formula & symmetry & functional & remark & volume [Å3/atom] \\
\hline
inverse Heusler Mn2NiSi & - & PET-OMat-S (machine-learned potential) & not the ground state & 11.3 \\
HfNTi & Cmmm & DFT-PBE & - & 14.0 \\
Mo3S7TeW & P3m1 & GFN1-xTB (tight binding) & - & 17.7 \\
Br2K2P2Zn3 & Ima2 & PET-MAD-S 1.6 (machine-learned potential) & - & 27.0 \\